DFT results

HSE06 hybrid DFT run on m-hafnia, Mg_Hf–S_O center finished: metastable (3+/2+) level relative to the valence band maximum = 0.57 eV, metastable (3+/2+) level's depth below the conduction band minimum = 5.12 eV, metastable (2+/+) level relative to the valence band maximum = 3.44 eV, metastable (2+/+) level's depth below the conduction band minimum = 2.24 eV, metastable (+/0) level relative to the valence band maximum = 1.62 eV, metastable (+/0) level's depth below the conduction band minimum = 4.07 eV